Calculated properties

r2SCAN+rVV10 with PBEsol's Born charges and ε∞ run on perovskite SrTiO₃ with 4 Sr replaced by Ca and 4 Ti by Hf in a supercell of 8 formula units, constant-strain, single-domain values at 0 K for one stress-free quasirandom P1 structure, pseudocubic axes ordered a ≤ b ≤ c (remark: this method missed its lab check; the perovskite cell's tilts and polarity may come from its cation order; seems to include a switch that may be irreversible; the cell is polar, so this may be a frozen ferroelectric's response; omits the quantum motion that keeps real SrTiO3 non-polar) finished: permittivity between fields of ±1 MV/cm (along a) = 87.0, polarization induced by 1 MV/cm (along a, in the stiffer sense) = 5.46 μC/cm², energy density stored at 1 MV/cm (along a, in the stiffer sense) = 2.47 J/cm³, polarization induced by 1 MV/cm (along a, in the softer sense) = 9.76 μC/cm², energy density stored at 1 MV/cm (along a, in the softer sense) = 3.84 J/cm³
r2SCAN+rVV10 with PBEsol's Born charges and ε∞ run on 1 Li_Mg + 1 F_O in 16-formula-unit rock-salt MgO, lowest-energy ordering found, stress-free, I4mm symmetry, pseudocubic a ≤ b ≤ c, single-domain clamped crystal at 0 K (remark: not checked against measurements; r2SCAN+rVV10 misses the rise in permittivity seen in real (Be,Mg)O films) finished: permittivity between fields of ±1 MV/cm (along c) = 9.74, polarization induced by 1 MV/cm (along c) = 0.77 μC/cm², energy density stored at 1 MV/cm (along c) = 0.39 J/cm³
r2SCAN+rVV10 with PBEsol's Born charges and ε∞ run on rock-salt ZnO with 4 Be for Zn in 16 formula units, one quasi-random cell, stress-free, space group P1, pseudocubic axes a ≤ b ≤ c, single domain at 0 K and fixed strain (remark: not checked against measurements; the rock-salt cell is probably only metastable; the rock-salt cell is far from its ideal form; functionals give different forms of the rock-salt cell) finished: permittivity between fields of ±1 MV/cm (along c) = 35.3, polarization induced by 1 MV/cm (along c, in the stiffer sense) = 2.45 μC/cm², energy density stored at 1 MV/cm (along c, in the stiffer sense) = 1.09 J/cm³, polarization induced by 1 MV/cm (along c, in the softer sense) = 3.62 μC/cm², energy density stored at 1 MV/cm (along c, in the softer sense) = 1.78 J/cm³
r2SCAN+rVV10 with PBEsol's Born charges and ε∞ run on rutile-structured TiO₂ with Sb-for-Ti substitutions and Ti vacancies (4 and 1, respectively, per 16 f.u.), lowest-energy ordering found, zero-stress cell, space group C2/m, a and b of the ideal rutile cell chosen so that a ≤ b, single domain at 0 K under fixed strain (remark: this method missed its lab check; the rutile cell can't hold a distortion that may lower it; undoped rutile TiO2 comes out much too soft) finished: permittivity between fields of ±1 MV/cm (along b) = 80.1, polarization induced by 1 MV/cm (along b) = 7.00 μC/cm², energy density stored at 1 MV/cm (along b) = 3.19 J/cm³